First-principles data

formula, symmetry, case, theory, remark, result
"model SiOCH: methylated a-SiO2, 2.8 Si-CH3 nm⁻², 1.4 OH nm⁻²", -, "reaction O-H* + Ru(tmm)(CO)3 → O-Ru(CO)3(tmm·H)* (Ru(tmm)(CO)3 = tricarbonyl(trimethylenemethane)ruthenium) at a full inhibitor layer of 1,3-dimethylimidazol-2-ylidene (bound by IMe + H* → C5H9N2*; 0.7 per nm²), 1.45 nm² cell", HSE06-D3(BJ)//r2SCAN+rVV10, "not checked against measurements; from a constrained structure, not a true saddle; one patch of a glass that a learned potential made; the slab may have a lower form; the true top may be higher", "TS energy relative to separated reactants 0.50 eV; barrier height measured from the adsorbed state 1.08 eV; change in transition-state energy on inhibition, inhibited minus uninhibited, most favourable site on each surface 0.06 eV"
low-density non-crystalline InGaZnO4 (mass density 4.75 g/cm³), -, "Zn atom (bonded to 4 O; 2.50 Å from the defect) at interstitial H (charge -1; as a hydroxyl; nearest metals Zn at 2.5 Å, In at 2.6 Å, Zn at 2.6 Å, In at 3.0 Å and Zn at 3.0 Å)", r2SCAN, "not checked against measurements; a learned potential made the glass; it may ionize in a larger cell; metals trap two of the electrons, and in HSE06 such forms are almost never as stable as charge +1; without the cell's charged background, about 0.2 eV higher per unit of positive charge; with the core hole its sign may differ", Zn 1s XPS binding energy shift (initial-state approximation) referenced to the mean of all Zn sites in the defect-free film 0.55 eV; initial-state Zn 1s core-level binding energy shift relative to the same atom in the defect-free structure 0.34 eV
Nb_Hf substitutional defect in the Ti3AlC(001)/m-HfO2(001)/Ti3AlC(001) heterostructure, -, "2.2 Å from the electrode's outer plane at interface 1, at a site bonded to 6 O, 7.5×10¹³ per cm²", LAK, one site in one model; far spins add noise; not checked against measurements, formation energy at the electrode's Fermi level (against bcc Nb and hcp Hf) 2.42 eV
gaseous Ta(NMe2)2⁻, -, "triplet, anion of: bis(dimethylamido)tantalum", B2GP-PLYP-D3(BJ)//ωB97X-D3(BJ), "the singlet is spin-contaminated, so the true gap is probably about twice this; spin-contaminated", electronic energy difference (singlet minus triplet) 0.13 eV
amorphous In-Zn mixed oxide with a molar In-to-Zn ratio of 1:3, -, "Zn atom (bonded to 4 O; 2.33 Å from the defect) at interstitial H (charge +1; as a hydroxyl; nearest metals Zn at 2.3 Å, In at 2.7 Å, Zn at 2.7 Å, Zn at 2.8 Å and In at 2.8 Å)", r2SCAN, such values missed their lab check; a learned potential made the glass, ⁶⁷Zn C_Q 27.4 MHz; electric field gradient asymmetry parameter 0.41
"oxygen vacancy in amorphous mixed In–Ga oxide, metal ratio In:Ga = 1:1", -, -, HSE06 (relaxed in HSE06), "a learned potential made the glass; not checked against measurements; the RPA puts such levels lower in energy; some of its traps are shallow in r2SCAN, and may ionise in a larger cell", "SD of the (+2/0) CTL over sites 0.43 eV; transition energy E(+2/0), standard deviation over sites, after any downhill jump in each charge state 0.40 eV; site-to-site standard deviation of the ε(+2/0) charge-transition level, both charge states at the same site 0.36 eV"
an isolated pair of neutral Cu and In atoms, -, "lowest electronic state found, head-on collision, by centre-of-mass energy", scalar-relativistic ωB97M-V, not checked against measurements, distance of closest approach at 1000 eV 0.621 Å; distance of closest approach at 3000 eV 0.4495 Å
m-HfO2 (space group P21/c) with uncompensated oxygen vacancies at 4.69% of oxygen sites, -, "stress-free, Hf32O61 cell", r2SCAN, not checked against measurements, "shortest edge length of the pseudo-cubic unit cell 5.107 Å; intermediate pseudocubic lattice constant 5.180 Å; max(apc, bpc, cpc) 5.272 Å"
"CH3NCH2/C54-TiSi2(111) (Si-terminated, Si precoverage 8.8 nm⁻²)", -, 1.36 nm² cell, r2SCAN+rVV10//rev-vdW-DF2, the same calculation in rev-vdW-DF2 missed its lab check on clean surfaces, adsorption energy (negative values indicate binding) -1.70 eV; adsorption energy difference from the bare surface (positive if weaker) 0.21 eV
gas-phase dissociative ionization e⁻ + RuCpMe(CO)2 → RuMe(CO)2⁺ + Cp + 2 e⁻, -, -, B2GP-PLYP-D3(BJ)//ωB97X-D3(BJ), not checked against measurements, "Eth (thermochemical, 0 K) 11.77 eV"
monoclinic As2Se3, P21/c, "La on As's site, on the 4e site with 3 Se neighbours at a mean 2.42 Å", r2SCAN+rVV10, -, nearest-neighbor La-Se distance (charge state +2) 2.95 Å; La dopant offset from the lattice site at q = +2 1.23 Å; nearest-neighbor La-Se distance (charge state 0) 2.94 Å; La dopant offset from the lattice site at q = 0 0.86 Å
gas-phase ion-pair formation e⁻ + Ta(NtBu)Cl → Ta(NtBu)⁺ + Cl⁻ + e⁻, -, -, r2SCAN-D4//ωB97X-D3(BJ), not checked against measurements; a ground state's spin is unsure, "Eth (thermochemical, 0 K) 7.89 eV"